La₄As₂TeS in Imma, neutral lanthanum vacancy (next to 3 As, 1 S and 2 Te), supercell size: 32 atoms by rMS-RPBEl -> N(E) within ~0.4 eV of E_F 0.321 states/eV per atom
VMo₅Ge₂ in P-4m2, neutral vanadium vacancy, supercell size: 32 atoms by DFT (r2SCAN) -> average nearest-neighbor outward relaxation at the defect site -0.020 Å, maximum atomic displacement in the host lattice 0.090 Å
UTcC₂ in Pnma, (001)-oriented surface, slab thickness = 11.0 Å by rVV10+SOC -> vacuum work function 4.85 eV
η2-AlCu in C2/m, mercury at the aluminum position (next to 3 Al and 8 Cu), 5% Hg doping by DFT (r2SCAN) -> lattice constant a 12.04 Å, cell parameter along the b axis 4.092 Å, lattice parameter c 6.867 Å, mean distance between the dopant and its 11 nearest neighbours 2.747 Å, volumetric strain based on volume per atom 1.274 %